First-principles data

With r2SCAN+rVV10, we obtain for a surface Al atom (bonded to 3 O, and to Cl of the adsorbate; 0.4 Å above the adsorbate-free surface's top heavy atom) beside reacted WOCl4 (split into Cl2OW (on Al and O) and 2 × Cl (on Al)) on bare α-Al2O3 (0001) substrate (areal coverage of 0.73 per square nanometer) (remark: other products may be lower) a d_min(Al–O) of 1.70 Å, a longest Al–O bond length of 1.85 Å and a r(Al_surf–Cl_ads) of 2.19 Å.